DFT results

Task: estimate the ωB97X-D3(BJ) result for the ligand-exchange pathway from MoF5 + SiH2I2 to MoF4I + SiH2FI in the gas phase.
Answer: Mo-I distance (new bond in the first product) 2.54 Å, Mo-I Mayer bond order (new bond in the first product) 1.31, Hirshfeld charge on the Mo in the first product 0.90 e, Si-F distance (new bond in the second product) 1.60 Å, Si-F Mayer bond order (new bond in the second product) 1.11 and Hirshfeld charge on the Si in the second product 0.39 e

Q: What does ωB97X-D3(BJ) give for the MoO2I2 + TiCl4 → MoO2ClI + TiCl3I TS (ligand exchange, gas phase) (step 1 of the 2-step path with 2S+1 = 1)?
A: The Mo-I distance (bond that the reaction breaks) is 2.63 Å, the Mo-I Mayer bond order (bond that the reaction breaks) is 0.94, the Ti-Cl distance (bond that the reaction breaks) is 2.24 Å, the Ti-Cl Mayer bond order (bond that the reaction breaks) is 0.93, the Mo-Cl distance (bond that the reaction forms) is 2.97 Å and the Mo-Cl Mayer bond order (bond that the reaction forms) is 0.25.

Q: What does ωB97X-D3(BJ) give for the protolysis reaction MoI4(g) + CH3CH(CH3)OH(g) → Mo(CH3CH(CH3)O)I3(g) + HI(g)?
A: The Mo-I distance (reacting bond in the first reactant) is 2.53 Å, the Mo-I Mayer bond order (reacting bond in the first reactant) is 1.28, the Hirshfeld charge on the Mo in the first reactant is 0.34 e, the H-O distance (reacting bond in the second reactant) is 0.96 Å and the H-O Mayer bond order (reacting bond in the second reactant) is 0.98.

Task: estimate the ωB97X-D3(BJ) result for the reactant complex of the gas-phase insertion MoI4 + SiF2 → Mo(SiF2I)I3 (triplet).
Answer: Mo-I distance (bond that the reaction breaks) 2.61 Å, Mo-I Mayer bond order (bond that the reaction breaks) 0.99, Mo-Si distance (bond that the reaction forms) 3.49 Å, Mo-Si Mayer bond order (bond that the reaction forms) 0.05, Si-I distance (bond that the reaction forms) 2.93 Å and Si-I Mayer bond order (bond that the reaction forms) 0.39